Computed values

ωB97M-V//r2SCAN+rVV10 gives tricarbonyl(1,3-cyclohexadiene)ruthenium adsorbed on a full inhibitor layer of butylphosphonic acid (bound by BuPO3H2 + OH* → PC4H10O3* + H2O; 3.4 per nm²), less one molecule per cell, on amorphous SiO2 with 4.1 OH per nm² (1.45 nm² cell) (remark: not checked against measurements; one patch of a glass that a learned potential made; the slab has a lower form) an adsorption energy for molecular (undissociated) adsorption, negative if favourable of -0.94 eV.
HSE06 hybrid DFT gives the Y interstitial in diamond cubic Si (charge 0, spin 3/2, about Td symmetry, nucleus: Si with 4 Si at 2.30 to 2.50 Å and 1 Y at 2.57 Å, 2.57 Å from the atom with the most spin, mean of 4 alike) (remark: the ground state is unsure; probably depends on the cell's size) a Voronoi spin population of the atom of 0.065 electrons, a site-projected net spin of s character (PAW sphere) of 0.008 electrons, a net p-electron spin within the atom's projector augmented-wave sphere of -0.004 electrons and an integrated d spin density inside the atomic PAW sphere of 0.011 electrons.
HSE06 on r2SCAN+rVV10 geometries predicts that o-HfO2 (Pca2₁, polar) (+1% biaxially strained (011) film, homogeneous polarization reversal by polar/spacer layer interchange) (remark: not checked against measurements) has a ΔE_sw (switching barrier) of 84.7 meV per formula unit.
harmonic transition-state theory on optB88-vdW//rev-vdW-DF2 gives H2* dissociation to 2 H* on the Ir(111) surface covered with 2.5 EtCp per nm² (simulation cell of 1.61 nm² in the surface plane) (remark: the same calculation in rev-vdW-DF2 missed its lab check on clean surfaces' barriers; it may split as it lands; the saddle is mainly another motion than the bond's breaking) a 200 °C forward rate constant, log10(k/s⁻¹) of 7.0, a 300 °C forward rate constant, log10(k/s⁻¹) of 7.9 and a 400 °C forward rate constant, log10(k/s⁻¹) of 8.4.
DFT (PBEsol) predicts that cation-deficient wurtzite AlN with 2.08% of cation sites vacant to compensate Si on 6.25% of cation sites ((0001) layer biaxially strained by -1%, one Al44Si3N48 quasirandom cell, no configurational averaging) (remark: not checked against measurements) has a lattice parameter a of 3.073 Å and a cell length c of 5.005 Å.
r2SCAN meta-GGA predicts that Al-doped Σ9 (114)[1-10] symmetric tilt grain boundary of fcc Rh (on a Rh site at a distance of 1.1 Å from the grain boundary plane, 1 solute atom per 1.23 nm² of boundary) (remark: this method missed its lab check) has an E_seg vs. substitutional solute in bulk Rh (E_seg < 0: segregation favored) of -0.18 eV.
collision-limit rate theory on CCSD(T)//ωB97X-D3(BJ) predicts that the gas-phase ligand exchange HfF4 + AlCl3 → HfClF3 + AlCl2F (remark: not checked against measurements; no saddle was found, and the real rate may be far lower; the pair may be trapped as a complex) has a log10 of an upper limit on the rate constant (cm³ molecule⁻¹ s⁻¹) at 100 °C in the high-pressure limit of -9.6, a log10 of an upper limit on the rate constant (cm³ molecule⁻¹ s⁻¹) at 200 °C in the high-pressure limit of -9.6, a log10 of an upper limit on the rate constant (cm³ molecule⁻¹ s⁻¹) at 300 °C in the high-pressure limit of -9.5 and a log10 of an upper limit on the rate constant (cm³ molecule⁻¹ s⁻¹) at 400 °C in the high-pressure limit of -9.5.
r2SCAN meta-GGA predicts that W_Ru at the unstable stacking fault (USF) of the [001](110) slip system in RuAl [Pm-3m, No. 221] (remark: not checked against measurements; this method probably overstates the magnetism; the straight path's top, though a path that relaxes sideways is lower) has a ΔE_seg (site adjacent to the fault plane, nearest position, negative = segregation favored) of 0.071 eV and a segregation energy at the lowest-energy site near the fault (negative = bound) of -0.036 eV.